Relaxed structures from a DFT study of the ligand transfer O* + CCl4 → O-CCl3* + Cl*, which hands Cl to a top Ni atom (originally bonded to 5 O) on bare NiO(100)

They can include metastable forms and reference structures, such as a clean host or a free molecule. Learned potentials proposed many of the starting structures, and made any amorphous part.

A slab (CCl4Ni80O80), relaxed in r2SCAN+rVV10 with the first 64 atoms held:
165
Lattice="11.7531 0 0 2.9383 11.7208 0 0 0 27.5" pbc="T T F"
O 0 0.001 6
O 2.938 0.001 6
O 5.876 0.001 6
O 8.815 0.001 6
Ni 1.469 1.471 6.013
Ni 4.407 1.471 6.012
Ni 7.346 1.471 6.012
Ni 10.284 1.471 6.012
O 2.938 2.932 6
O 5.876 2.932 6
O 8.815 2.932 6
O 11.753 2.932 6
Ni 1.469 4.401 6.013
Ni 4.407 4.401 6.013
Ni 7.346 4.401 6.013
Ni 10.284 4.401 6.013
O 2.938 5.862 6
O 5.876 5.862 6
O 8.815 5.862 6
O 11.753 5.862 6
Ni 4.407 7.331 6.013
Ni 7.346 7.331 6.013
Ni 10.284 7.331 6.013
Ni 13.222 7.331 6.013
O 2.938 8.792 6
O 5.877 8.792 6
O 8.815 8.792 6
O 11.753 8.792 6
Ni 4.407 10.261 6.013
Ni 7.346 10.261 6.013
Ni 10.284 10.261 6.013
Ni 13.222 10.261 6.013
Ni 2.938 2.915 8.049
Ni 5.877 2.915 8.049
Ni 8.815 2.915 8.049
Ni 11.753 2.915 8.049
Ni 2.938 5.845 8.049
Ni 5.877 5.845 8.049
Ni 8.815 5.845 8.049
Ni 11.753 5.845 8.049
Ni 2.938 8.775 8.049
Ni 5.877 8.775 8.049
Ni 8.815 8.775 8.049
Ni 11.753 8.775 8.049
Ni 2.938 11.705 8.049
Ni 5.876 11.705 8.049
Ni 8.815 11.705 8.049
Ni 11.753 11.705 8.049
O 1.469 1.448 8.062
O 4.407 1.448 8.061
O 7.346 1.448 8.061
O 10.284 1.448 8.062
O 1.469 4.378 8.062
O 4.407 4.378 8.062
O 7.346 4.378 8.062
O 10.284 4.378 8.062
O 4.407 7.308 8.062
O 7.346 7.308 8.062
O 10.284 7.308 8.062
O 13.222 7.308 8.062
O 4.407 10.238 8.062
O 7.346 10.238 8.062
O 10.284 10.238 8.062
O 13.222 10.238 8.062
Ni 1.47 1.442 10.135
Ni 4.407 1.442 10.131
Ni 7.345 1.442 10.131
Ni 10.284 1.442 10.13
O 2.939 2.907 10.132
O 5.876 2.908 10.129
O 8.814 2.906 10.13
O 11.753 2.906 10.13
Ni 1.469 4.371 10.132
Ni 4.407 4.371 10.132
Ni 7.346 4.372 10.131
Ni 10.284 4.371 10.131
O 2.939 5.837 10.13
O 5.876 5.837 10.13
O 8.814 5.837 10.13
O 11.754 5.836 10.129
Ni 4.408 7.302 10.132
Ni 7.346 7.302 10.132
Ni 10.284 7.301 10.131
Ni 13.222 7.302 10.131
O 2.939 8.765 10.13
O 5.877 8.766 10.132
O 8.815 8.767 10.13
O 11.753 8.767 10.13
Ni 4.408 10.231 10.135
Ni 7.345 10.231 10.131
Ni 10.284 10.232 10.131
Ni 13.222 10.231 10.13
O 2.938 11.696 10.128
O 5.876 11.697 10.129
O 8.816 11.697 10.13
O 11.752 11.697 10.131
O 1.472 1.439 12.215
O 4.411 1.441 12.199
O 7.346 1.435 12.201
O 10.278 1.437 12.199
Ni 2.937 2.897 12.219
Ni 5.877 2.899 12.213
Ni 8.814 2.899 12.213
Ni 11.753 2.896 12.214
O 1.471 4.366 12.202
O 4.408 4.366 12.204
O 7.345 4.366 12.202
O 10.282 4.367 12.2
Ni 2.938 5.829 12.212
Ni 5.877 5.829 12.213
Ni 8.814 5.829 12.213
Ni 11.752 5.828 12.212
O 4.408 7.294 12.202
O 7.345 7.296 12.202
O 10.283 7.296 12.201
O 13.219 7.293 12.199
Ni 2.938 8.759 12.212
Ni 5.876 8.759 12.217
Ni 8.816 8.757 12.213
Ni 11.753 8.757 12.212
O 4.411 10.217 12.213
O 7.351 10.222 12.198
O 10.285 10.226 12.201
O 13.217 10.223 12.197
Ni 2.941 11.687 12.201
Ni 5.877 11.688 12.209
Ni 8.815 11.689 12.212
Ni 11.753 11.688 12.214
Ni 4.411 1.413 14.243
Ni 7.346 1.414 14.248
Ni 10.283 1.416 14.245
Ni 1.466 4.348 14.246
Ni 7.346 4.344 14.249
Ni 10.282 4.345 14.247
Ni 4.405 7.273 14.246
Ni 7.347 7.272 14.25
Ni 10.283 7.274 14.249
Ni 13.22 7.275 14.247
Ni 7.348 10.204 14.243
Ni 10.284 10.202 14.248
Ni 13.223 10.203 14.243
O 2.926 11.674 14.219
O 5.901 11.674 14.237
Ni 1.465 1.409 14.285
O 2.943 2.892 14.278
O 5.877 2.883 14.266
O 8.812 2.883 14.266
O 11.744 2.892 14.257
Ni 4.408 4.345 14.25
O 2.938 5.814 14.266
O 5.875 5.812 14.267
O 8.814 5.814 14.265
O 11.752 5.815 14.263
O 2.929 8.735 14.255
O 5.881 8.735 14.275
O 8.816 8.744 14.265
O 11.751 8.744 14.266
Ni 4.403 10.219 14.284
O 8.82 11.674 14.262
O 11.753 11.674 14.27
Cl 1.546 1.421 16.81
Cl 4.487 10.217 16.809
Cl 13.745 11.677 17.2
C 3.729 11.678 17.515
Cl 4.028 11.679 19.254

A slab (CCl4Ni80O80), relaxed in r2SCAN+rVV10 with the first 64 atoms held:
165
Lattice="11.7531 0 0 2.9383 11.7208 0 0 0 27.5" pbc="T T F"
O 0 0.001 6
O 2.938 0.001 6
O 5.876 0.001 6
O 8.815 0.001 6
Ni 1.469 1.471 6.013
Ni 4.407 1.471 6.012
Ni 7.346 1.471 6.012
Ni 10.284 1.471 6.012
O 2.938 2.932 6
O 5.876 2.932 6
O 8.815 2.932 6
O 11.753 2.932 6
Ni 1.469 4.401 6.013
Ni 4.407 4.401 6.013
Ni 7.346 4.401 6.013
Ni 10.284 4.401 6.013
O 2.938 5.862 6
O 5.876 5.862 6
O 8.815 5.862 6
O 11.753 5.862 6
Ni 4.407 7.331 6.013
Ni 7.346 7.331 6.013
Ni 10.284 7.331 6.013
Ni 13.222 7.331 6.013
O 2.938 8.792 6
O 5.877 8.792 6
O 8.815 8.792 6
O 11.753 8.792 6
Ni 4.407 10.261 6.013
Ni 7.346 10.261 6.013
Ni 10.284 10.261 6.013
Ni 13.222 10.261 6.013
Ni 2.938 2.915 8.049
Ni 5.877 2.915 8.049
Ni 8.815 2.915 8.049
Ni 11.753 2.915 8.049
Ni 2.938 5.845 8.049
Ni 5.877 5.845 8.049
Ni 8.815 5.845 8.049
Ni 11.753 5.845 8.049
Ni 2.938 8.775 8.049
Ni 5.877 8.775 8.049
Ni 8.815 8.775 8.049
Ni 11.753 8.775 8.049
Ni 2.938 11.705 8.049
Ni 5.876 11.705 8.049
Ni 8.815 11.705 8.049
Ni 11.753 11.705 8.049
O 1.469 1.448 8.062
O 4.407 1.448 8.061
O 7.346 1.448 8.061
O 10.284 1.448 8.062
O 1.469 4.378 8.062
O 4.407 4.378 8.062
O 7.346 4.378 8.062
O 10.284 4.378 8.062
O 4.407 7.308 8.062
O 7.346 7.308 8.062
O 10.284 7.308 8.062
O 13.222 7.308 8.062
O 4.407 10.238 8.062
O 7.346 10.238 8.062
O 10.284 10.238 8.062
O 13.222 10.238 8.062
Ni 1.469 1.441 10.131
Ni 4.407 1.441 10.131
Ni 7.346 1.442 10.13
Ni 10.284 1.442 10.13
O 2.936 2.906 10.132
O 5.875 2.905 10.131
O 8.815 2.907 10.13
O 11.753 2.906 10.131
Ni 1.469 4.372 10.131
Ni 4.407 4.372 10.13
Ni 7.346 4.372 10.13
Ni 10.284 4.372 10.131
O 2.938 5.837 10.133
O 5.877 5.837 10.131
O 8.816 5.838 10.132
O 11.754 5.835 10.132
Ni 4.406 7.301 10.134
Ni 7.347 7.301 10.134
Ni 10.284 7.302 10.131
Ni 13.222 7.302 10.131
O 2.937 8.767 10.131
O 5.876 8.766 10.129
O 8.814 8.767 10.131
O 11.752 8.765 10.131
Ni 4.407 10.232 10.13
Ni 7.346 10.232 10.13
Ni 10.284 10.232 10.13
Ni 13.222 10.232 10.13
O 2.94 11.698 10.13
O 5.877 11.698 10.131
O 8.815 11.697 10.13
O 11.754 11.697 10.13
O 1.469 1.435 12.201
O 4.406 1.434 12.2
O 7.346 1.436 12.2
O 10.285 1.436 12.2
Ni 2.937 2.897 12.213
Ni 5.877 2.898 12.211
Ni 8.816 2.898 12.212
Ni 11.753 2.898 12.213
O 1.468 4.365 12.202
O 4.402 4.361 12.196
O 7.351 4.362 12.196
O 10.285 4.366 12.201
Ni 2.938 5.829 12.217
Ni 5.876 5.828 12.207
Ni 8.815 5.829 12.217
Ni 11.753 5.828 12.213
O 4.401 7.291 12.213
O 7.353 7.291 12.213
O 10.285 7.295 12.2
O 13.221 7.295 12.2
Ni 2.939 8.758 12.213
Ni 5.876 8.754 12.202
Ni 8.814 8.758 12.213
Ni 11.753 8.76 12.211
O 4.406 10.231 12.198
O 7.347 10.23 12.198
O 10.285 10.227 12.198
O 13.221 10.228 12.198
Ni 2.938 11.689 12.212
Ni 5.876 11.688 12.214
Ni 8.816 11.689 12.212
Ni 11.753 11.69 12.212
Ni 1.468 1.415 14.249
Ni 4.408 1.415 14.248
Ni 7.346 1.414 14.248
Ni 10.283 1.414 14.249
Ni 4.408 4.342 14.243
Ni 7.345 4.342 14.243
O 5.877 5.791 14.233
Ni 10.286 7.277 14.246
Ni 13.22 7.277 14.245
O 5.876 8.756 14.219
Ni 4.405 10.205 14.246
Ni 7.348 10.206 14.245
Ni 10.285 10.207 14.246
Ni 13.221 10.207 14.246
O 2.938 2.882 14.265
O 5.876 2.88 14.261
O 8.816 2.883 14.264
O 11.753 2.883 14.264
Ni 1.468 4.343 14.25
Ni 10.285 4.343 14.25
O 2.929 5.808 14.273
O 8.824 5.809 14.273
O 11.753 5.815 14.264
Ni 4.416 7.282 14.285
Ni 7.337 7.282 14.284
O 11.753 8.743 14.262
O 2.929 8.753 14.254
O 8.824 8.752 14.255
O 2.939 11.676 14.265
O 5.876 11.675 14.271
O 8.814 11.675 14.265
O 11.754 11.675 14.264
Cl 4.402 7.189 16.803
Cl 7.328 7.217 16.816
Cl 5.838 9.695 17.205
C 5.854 7.958 17.517
Cl 5.85 7.656 19.255

A slab (CCl4Ni80O80), relaxed in r2SCAN+rVV10 with the first 64 atoms held:
165
Lattice="11.7531 0 0 2.9383 11.7208 0 0 0 27.5" pbc="T T F"
O 0 0.001 6
O 2.938 0.001 6
O 5.876 0.001 6
O 8.815 0.001 6
Ni 1.469 1.471 6.013
Ni 4.407 1.471 6.012
Ni 7.346 1.471 6.012
Ni 10.284 1.471 6.012
O 2.938 2.932 6
O 5.876 2.932 6
O 8.815 2.932 6
O 11.753 2.932 6
Ni 1.469 4.401 6.013
Ni 4.407 4.401 6.013
Ni 7.346 4.401 6.013
Ni 10.284 4.401 6.013
O 2.938 5.862 6
O 5.876 5.862 6
O 8.815 5.862 6
O 11.753 5.862 6
Ni 4.407 7.331 6.013
Ni 7.346 7.331 6.013
Ni 10.284 7.331 6.013
Ni 13.222 7.331 6.013
O 2.938 8.792 6
O 5.877 8.792 6
O 8.815 8.792 6
O 11.753 8.792 6
Ni 4.407 10.261 6.013
Ni 7.346 10.261 6.013
Ni 10.284 10.261 6.013
Ni 13.222 10.261 6.013
Ni 2.938 2.915 8.049
Ni 5.877 2.915 8.049
Ni 8.815 2.915 8.049
Ni 11.753 2.915 8.049
Ni 2.938 5.845 8.049
Ni 5.877 5.845 8.049
Ni 8.815 5.845 8.049
Ni 11.753 5.845 8.049
Ni 2.938 8.775 8.049
Ni 5.877 8.775 8.049
Ni 8.815 8.775 8.049
Ni 11.753 8.775 8.049
Ni 2.938 11.705 8.049
Ni 5.876 11.705 8.049
Ni 8.815 11.705 8.049
Ni 11.753 11.705 8.049
O 1.469 1.448 8.062
O 4.407 1.448 8.061
O 7.346 1.448 8.061
O 10.284 1.448 8.062
O 1.469 4.378 8.062
O 4.407 4.378 8.062
O 7.346 4.378 8.062
O 10.284 4.378 8.062
O 4.407 7.308 8.062
O 7.346 7.308 8.062
O 10.284 7.308 8.062
O 13.222 7.308 8.062
O 4.407 10.238 8.062
O 7.346 10.238 8.062
O 10.284 10.238 8.062
O 13.222 10.238 8.062
Ni 1.47 1.441 10.128
Ni 4.409 1.441 10.128
Ni 7.348 1.441 10.126
Ni 10.282 1.441 10.127
O 2.942 2.903 10.122
O 5.883 2.905 10.124
O 8.815 2.91 10.127
O 11.751 2.901 10.122
Ni 1.466 4.37 10.123
Ni 4.413 4.37 10.125
Ni 7.342 4.375 10.135
Ni 10.284 4.374 10.131
O 2.944 5.843 10.115
O 5.877 5.848 10.141
O 8.804 5.844 10.138
O 11.748 5.834 10.126
Ni 4.408 7.3 10.144
Ni 7.346 7.298 10.14
Ni 10.285 7.302 10.135
Ni 13.218 7.305 10.137
O 2.951 8.766 10.129
O 5.882 8.771 10.134
O 8.806 8.765 10.138
O 11.751 8.768 10.131
Ni 4.405 10.236 10.135
Ni 7.349 10.234 10.138
Ni 10.286 10.227 10.133
Ni 13.22 10.228 10.13
O 2.939 11.692 10.13
O 5.877 11.69 10.132
O 8.81 11.691 10.132
O 11.75 11.696 10.125
O 1.468 1.428 12.191
O 4.418 1.429 12.194
O 7.353 1.439 12.19
O 10.28 1.438 12.189
Ni 2.939 2.896 12.2
Ni 5.883 2.898 12.205
Ni 8.814 2.906 12.208
Ni 11.749 2.897 12.203
O 1.456 4.342 12.172
O 4.422 4.348 12.175
O 7.342 4.377 12.206
O 10.276 4.367 12.194
Ni 2.936 5.826 12.159
Ni 5.859 5.836 12.25
Ni 8.813 5.83 12.214
Ni 11.763 5.832 12.218
O 10.279 7.291 12.201
O 13.214 7.289 12.207
Ni 2.94 8.743 12.209
Ni 11.765 8.745 12.226
Ni 5.864 8.754 12.16
Ni 8.814 8.751 12.224
O 4.442 10.211 12.243
O 10.282 10.223 12.199
O 13.218 10.233 12.19
Ni 2.932 11.69 12.203
Ni 5.881 11.689 12.22
Ni 8.827 11.692 12.203
Ni 11.754 11.687 12.207
O 4.452 7.325 12.27
O 7.307 7.326 12.264
O 7.319 10.194 12.26
O 2.931 5.7 14.095
Ni 1.469 1.433 14.24
Ni 4.412 1.429 14.242
Ni 7.364 1.427 14.242
Ni 10.275 1.428 14.242
O 2.937 2.86 14.243
Ni 1.462 4.34 14.235
Ni 4.403 4.325 14.229
Ni 10.294 4.343 14.249
O 8.804 8.72 14.248
O 2.965 8.814 14.175
Ni 10.311 10.198 14.246
Ni 13.21 10.196 14.243
O 5.887 11.673 14.25
O 8.864 11.706 14.23
O 14.662 11.716 14.233
O 5.882 2.879 14.259
O 8.815 2.893 14.257
O 11.749 2.88 14.252
Ni 7.336 4.336 14.258
O 5.865 5.822 14.299
O 8.825 5.801 14.256
O 11.742 5.795 14.253
Ni 7.397 7.191 14.312
Ni 10.315 7.268 14.253
O 11.748 8.75 14.267
Ni 4.327 10.303 14.314
Ni 7.45 10.299 14.316
O 11.757 11.68 14.256
Ni 13.256 7.254 14.416
Ni 4.182 7.183 14.486
O 5.874 8.681 15.024
C 5.911 8.951 16.302
Cl 2.563 7.098 16.522
Cl 7.398 10.042 16.705
Cl 4.477 9.979 16.79
Cl 6.036 7.531 17.348

A slab (CCl4Ni80O80), relaxed in r2SCAN+rVV10 with the first 64 atoms held:
165
Lattice="11.7531 0 0 2.9383 11.7208 0 0 0 27.5" pbc="T T F"
O 0 0.001 6
O 2.938 0.001 6
O 5.876 0.001 6
O 8.815 0.001 6
Ni 1.469 1.471 6.013
Ni 4.407 1.471 6.012
Ni 7.346 1.471 6.012
Ni 10.284 1.471 6.012
O 2.938 2.932 6
O 5.876 2.932 6
O 8.815 2.932 6
O 11.753 2.932 6
Ni 1.469 4.401 6.013
Ni 4.407 4.401 6.013
Ni 7.346 4.401 6.013
Ni 10.284 4.401 6.013
O 2.938 5.862 6
O 5.876 5.862 6
O 8.815 5.862 6
O 11.753 5.862 6
Ni 4.407 7.331 6.013
Ni 7.346 7.331 6.013
Ni 10.284 7.331 6.013
Ni 13.222 7.331 6.013
O 2.938 8.792 6
O 5.877 8.792 6
O 8.815 8.792 6
O 11.753 8.792 6
Ni 4.407 10.261 6.013
Ni 7.346 10.261 6.013
Ni 10.284 10.261 6.013
Ni 13.222 10.261 6.013
Ni 2.938 2.915 8.049
Ni 5.877 2.915 8.049
Ni 8.815 2.915 8.049
Ni 11.753 2.915 8.049
Ni 2.938 5.845 8.049
Ni 5.877 5.845 8.049
Ni 8.815 5.845 8.049
Ni 11.753 5.845 8.049
Ni 2.938 8.775 8.049
Ni 5.877 8.775 8.049
Ni 8.815 8.775 8.049
Ni 11.753 8.775 8.049
Ni 2.938 11.705 8.049
Ni 5.876 11.705 8.049
Ni 8.815 11.705 8.049
Ni 11.753 11.705 8.049
O 1.469 1.448 8.062
O 4.407 1.448 8.061
O 7.346 1.448 8.061
O 10.284 1.448 8.062
O 1.469 4.378 8.062
O 4.407 4.378 8.062
O 7.346 4.378 8.062
O 10.284 4.378 8.062
O 4.407 7.308 8.062
O 7.346 7.308 8.062
O 10.284 7.308 8.062
O 13.222 7.308 8.062
O 4.407 10.238 8.062
O 7.346 10.238 8.062
O 10.284 10.238 8.062
O 13.222 10.238 8.062
Ni 1.472 1.437 10.133
Ni 4.406 1.441 10.131
Ni 7.346 1.445 10.128
Ni 10.284 1.439 10.13
O 2.939 2.916 10.135
O 5.87 2.916 10.137
O 8.813 2.909 10.128
O 11.759 2.91 10.132
Ni 1.466 4.367 10.138
Ni 4.41 4.371 10.14
Ni 7.343 4.376 10.136
Ni 10.284 4.37 10.13
O 2.936 5.835 10.135
O 5.866 5.834 10.141
O 8.818 5.832 10.125
O 11.76 5.833 10.132
Ni 4.409 7.302 10.143
Ni 7.347 7.296 10.126
Ni 10.285 7.299 10.129
Ni 13.219 7.304 10.135
O 2.938 8.757 10.127
O 5.872 8.76 10.115
O 8.817 8.765 10.121
O 11.757 8.761 10.129
Ni 4.405 10.237 10.137
Ni 7.348 10.235 10.123
Ni 10.284 10.233 10.126
Ni 13.225 10.234 10.129
O 2.937 11.7 10.129
O 5.879 11.7 10.127
O 8.818 11.702 10.122
O 11.752 11.698 10.124
O 1.471 1.437 12.2
O 4.415 1.443 12.195
O 7.344 1.443 12.194
O 10.28 1.431 12.191
Ni 2.943 2.894 12.219
Ni 5.877 2.904 12.213
Ni 8.813 2.898 12.212
Ni 11.75 2.884 12.203
O 7.338 4.369 12.207
O 10.286 4.357 12.197
Ni 2.937 5.835 12.162
Ni 8.818 5.824 12.207
Ni 11.753 5.822 12.22
O 7.363 7.28 12.176
O 10.287 7.293 12.192
O 13.235 7.255 12.242
Ni 2.948 8.757 12.206
Ni 5.877 8.759 12.162
Ni 8.816 8.761 12.201
Ni 11.75 8.763 12.202
O 4.411 10.232 12.204
O 7.364 10.238 12.175
O 10.285 10.229 12.185
O 13.213 10.226 12.188
Ni 2.948 11.674 12.224
Ni 5.874 11.677 12.22
Ni 8.818 11.695 12.203
Ni 11.753 11.689 12.205
O 1.497 4.384 12.255
O 4.376 4.403 12.263
Ni 5.867 5.847 12.252
O 4.373 7.249 12.272
O 5.995 8.754 14.099
Ni 1.474 1.376 14.248
Ni 4.41 1.401 14.247
Ni 7.354 1.411 14.247
Ni 10.277 1.395 14.245
O 11.717 2.84 14.232
O 2.961 2.893 14.244
Ni 10.271 4.337 14.246
O 11.76 5.805 14.249
Ni 7.367 7.282 14.23
Ni 10.274 7.277 14.241
O 2.878 8.731 14.172
O 8.833 8.749 14.243
O 11.717 8.771 14.232
Ni 7.361 10.218 14.238
Ni 10.277 10.218 14.239
Ni 13.232 10.222 14.242
O 5.896 2.88 14.257
O 8.811 2.883 14.261
Ni 1.387 4.24 14.31
Ni 4.49 4.297 14.311
Ni 7.36 4.357 14.26
O 5.865 5.827 14.298
O 8.825 5.812 14.259
Ni 13.142 7.367 14.314
O 2.932 11.677 14.263
O 5.896 11.689 14.255
O 8.825 11.684 14.254
O 11.749 11.673 14.254
Ni 4.432 10.178 14.415
Ni 4.505 7.517 14.477
O 2.994 5.809 15.012
C 2.732 5.772 16.293
Cl 4.586 9.144 16.527
Cl 1.645 4.291 16.707
Cl 13.467 7.211 16.786
Cl 4.163 5.649 17.327

A slab (CCl4Ni80O80), relaxed in r2SCAN+rVV10 with the first 64 atoms held:
165
Lattice="11.7531 0 0 2.9383 11.7208 0 0 0 27.5" pbc="T T F"
O 0 0.001 6
O 2.938 0.001 6
O 5.876 0.001 6
O 8.815 0.001 6
Ni 1.469 1.471 6.013
Ni 4.407 1.471 6.012
Ni 7.346 1.471 6.012
Ni 10.284 1.471 6.012
O 2.938 2.932 6
O 5.876 2.932 6
O 8.815 2.932 6
O 11.753 2.932 6
Ni 1.469 4.401 6.013
Ni 4.407 4.401 6.013
Ni 7.346 4.401 6.013
Ni 10.284 4.401 6.013
O 2.938 5.862 6
O 5.876 5.862 6
O 8.815 5.862 6
O 11.753 5.862 6
Ni 4.407 7.331 6.013
Ni 7.346 7.331 6.013
Ni 10.284 7.331 6.013
Ni 13.222 7.331 6.013
O 2.938 8.792 6
O 5.877 8.792 6
O 8.815 8.792 6
O 11.753 8.792 6
Ni 4.407 10.261 6.013
Ni 7.346 10.261 6.013
Ni 10.284 10.261 6.013
Ni 13.222 10.261 6.013
Ni 2.938 2.915 8.049
Ni 5.877 2.915 8.049
Ni 8.815 2.915 8.049
Ni 11.753 2.915 8.049
Ni 2.938 5.845 8.049
Ni 5.877 5.845 8.049
Ni 8.815 5.845 8.049
Ni 11.753 5.845 8.049
Ni 2.938 8.775 8.049
Ni 5.877 8.775 8.049
Ni 8.815 8.775 8.049
Ni 11.753 8.775 8.049
Ni 2.938 11.705 8.049
Ni 5.876 11.705 8.049
Ni 8.815 11.705 8.049
Ni 11.753 11.705 8.049
O 1.469 1.448 8.062
O 4.407 1.448 8.061
O 7.346 1.448 8.061
O 10.284 1.448 8.062
O 1.469 4.378 8.062
O 4.407 4.378 8.062
O 7.346 4.378 8.062
O 10.284 4.378 8.062
O 4.407 7.308 8.062
O 7.346 7.308 8.062
O 10.284 7.308 8.062
O 13.222 7.308 8.062
O 4.407 10.238 8.062
O 7.346 10.238 8.062
O 10.284 10.238 8.062
O 13.222 10.238 8.062
Ni 1.47 1.441 10.129
Ni 4.408 1.441 10.129
Ni 7.348 1.441 10.126
Ni 10.282 1.441 10.127
O 2.939 2.903 10.122
O 5.88 2.904 10.124
O 8.812 2.91 10.127
O 11.749 2.902 10.122
Ni 1.466 4.37 10.123
Ni 4.413 4.37 10.125
Ni 7.342 4.375 10.135
Ni 10.284 4.374 10.131
O 2.947 5.843 10.115
O 5.88 5.848 10.141
O 8.807 5.844 10.138
O 11.75 5.836 10.126
Ni 4.408 7.3 10.145
Ni 7.346 7.298 10.141
Ni 10.285 7.302 10.135
Ni 13.218 7.304 10.138
O 2.948 8.766 10.129
O 5.879 8.772 10.134
O 8.803 8.764 10.138
O 11.749 8.768 10.131
Ni 4.405 10.236 10.135
Ni 7.349 10.235 10.138
Ni 10.286 10.226 10.133
Ni 13.221 10.228 10.13
O 2.942 11.692 10.13
O 5.88 11.69 10.132
O 8.813 11.69 10.131
O 11.753 11.696 10.125
O 1.466 1.43 12.191
O 4.415 1.429 12.194
O 7.351 1.437 12.19
O 10.278 1.437 12.189
Ni 2.939 2.896 12.2
Ni 5.883 2.897 12.206
Ni 8.814 2.906 12.208
Ni 11.749 2.897 12.203
O 1.459 4.343 12.172
O 4.424 4.348 12.175
O 7.345 4.376 12.206
O 10.279 4.367 12.193
Ni 2.936 5.826 12.16
Ni 5.859 5.836 12.249
Ni 8.814 5.829 12.214
Ni 11.763 5.832 12.218
O 10.277 7.291 12.201
O 13.212 7.289 12.207
Ni 2.94 8.744 12.209
Ni 11.765 8.745 12.226
Ni 5.865 8.755 12.159
Ni 8.814 8.751 12.224
O 4.443 10.212 12.244
O 10.285 10.223 12.199
O 13.22 10.233 12.191
Ni 2.932 11.691 12.203
Ni 5.881 11.689 12.22
Ni 8.826 11.691 12.203
Ni 11.754 11.687 12.207
O 4.45 7.326 12.272
O 7.306 7.325 12.263
O 7.322 10.194 12.26
O 2.932 5.701 14.097
Ni 1.469 1.433 14.241
Ni 4.412 1.43 14.243
Ni 7.364 1.427 14.242
Ni 10.275 1.428 14.242
O 2.937 2.861 14.244
Ni 1.462 4.341 14.236
Ni 4.403 4.325 14.23
Ni 10.294 4.342 14.249
O 8.804 8.719 14.248
O 2.966 8.814 14.176
Ni 10.311 10.198 14.247
Ni 13.21 10.196 14.243
O 8.864 11.706 14.232
O 14.661 11.715 14.234
O 5.882 2.88 14.259
O 8.815 2.894 14.257
O 11.749 2.88 14.252
Ni 7.336 4.336 14.258
O 5.865 5.823 14.298
O 8.825 5.801 14.255
O 11.742 5.794 14.252
Ni 7.397 7.191 14.311
Ni 10.315 7.268 14.254
O 11.748 8.75 14.266
Ni 4.327 10.303 14.314
Ni 7.45 10.3 14.316
O 5.887 11.673 14.251
O 11.757 11.68 14.256
Ni 13.256 7.254 14.418
Ni 4.186 7.184 14.479
O 5.873 8.681 15.021
C 5.91 8.949 16.3
Cl 2.541 7.101 16.526
Cl 7.396 10.037 16.706
Cl 4.475 9.977 16.788
Cl 6.03 7.527 17.344
